DFT results

| compound | symmetry | method | remark | energy of the lowest plasmon for the best-conducting or the mean polarisation [eV] |
|---|---|---|---|---|
| CaZnSn | P63mc | r²SCAN, for the best-conducting or the mean polarisation | above a zero of ε1 at 0.36 eV that is too damped to count | 12.97 |
| bct Sn | I4/mmm | r²SCAN, for the best-conducting or the mean polarisation | - | 13.43 |
| HfNb5C6 | C2/m | r²SCAN, for the best-conducting or the mean polarisation | above a zero of ε1 at 2.16 eV that is too damped to count | 18.02 |
| Tm4B3C4 | P-1 | r²SCAN, for the best-conducting or the mean polarisation | above a zero of ε1 at 1.61 eV that is too damped to count | 18.46 |
| Nb4FeSi | P4/mcc | r²SCAN, for the best-conducting or the mean polarisation | above a zero of ε1 at 0.55 eV that is too damped to count | 21.05 |
| Ti8C4N | R-3m | r²SCAN, for the best-conducting or the mean polarisation | above a zero of ε1 at 1.28 eV that is too damped to count | 18.36 |
| Nb2AuAl3 | P4/mmm | r²SCAN, for the best-conducting or the mean polarisation | above a zero of ε1 at 2.76 eV that is too damped to count | 17.38 |
| CaAu3Si | P4/nmm | r²SCAN, for the best-conducting or the mean polarisation | above a zero of ε1 at 7.21 eV that is too damped to count | 11.41 |
| Rb2PtSb | Cmcm | r²SCAN, for the best-conducting or the mean polarisation | above a zero of ε1 at 0.87 eV that is too damped to count | 9.86 |
| BaZn2Sn2 | P4/nmm | r²SCAN, for the best-conducting or the mean polarisation | above a zero of ε1 at 1.43 eV that is too damped to count | 11.40 |
| ThFe2Al10 | Cmcm | r²SCAN, for the best-conducting or the mean polarisation | above a zero of ε1 at 0.27 eV that is too damped to count | 16.47 |
| Sc3P2 | Pnma | r²SCAN+rVV10, for the best-conducting or the mean polarisation | above a zero of ε1 at 0.50 eV that is too damped to count | 17.06 |